Simulation summary

We ran r²SCAN+rVV10 on amorphous As47Ge9Te44 (remark: a learned potential made the glass) and found that its electronic dielectric constant is 14.1 and its static dielectric constant is 22.1.
We ran r²SCAN+rVV10 on a-Si22C64H14 (at.%, density 2.324 g/cm³) (remark: a learned potential made the glass; this method failed its lab check; its conductivities tend to be low) and found that its Allen-Feldman thermal conductivity at 300 K is 1.03 W/(m K) and its thermal diffusivity at 300 K is 0.555 mm²/s.
We ran HSE06 on amorphous As23Ge14Te51Se12 (remark: a learned potential made the glass) and found that its calculated gap without tail states is 1.413 eV.
We ran r²SCAN with HSE06's shift on a-Ge33Si34Se33 (remark: a learned potential made the glass; this method failed a lab check: Tauc gap, between like materials) and found that its calculated Tauc gap is 1.119 eV.